CuMnScSe3 in #11 by r²SCAN -> energy of formation -1.09 eV/atom
SbSe3Te in #11 by r2SCAN+rVV10 -> mean Bader charge (Sb) 0.96 e, mean Bader charge (Te) 0.57 e, mean Bader charge (Se) -0.51 e
AcCaO6Pu in #163 by r2SCAN+U -> mean Bader basin volume (Ca) 11.9 Å³, mean Bader basin volume (Ac) 23.4 Å³, mean Bader basin volume (Pu) 13.0 Å³, mean Bader basin volume (O) 16.5 Å³
Ca2FeO6Te in #2 by r2SCAN+U -> elastic constant (C44) 60.5 GPa, elastic constant (C55) 52.4 GPa, elastic constant (C66) 57.9 GPa, elastic constant (C14) -6.1 GPa, elastic constant (C15) 25.5 GPa, elastic constant (C16) -3.5 GPa
FeMn3 in #47 by r²SCAN -> elastic constant (C44) 105 GPa, elastic constant (C55) 65.6 GPa, elastic constant (C66) 111 GPa
MgO6Rb2Se2 in #166 by r²SCAN -> mean Bader basin volume (Rb) 23.3 Å³, mean Bader basin volume (Mg) 4.9 Å³, mean Bader basin volume (Se) 13.8 Å³, mean Bader basin volume (O) 15.9 Å³
AlLaMnNi3 in #187 by r²SCAN -> density 7.03 g/cm³
Cl4Cs2F2Pt in #139 by r2SCAN+rVV10 -> energy above hull 36 meV/atom, cohesive energy 3.47 eV/atom, density 4.45 g/cm³, formation energy with spin-orbit coupling -1.849 eV/atom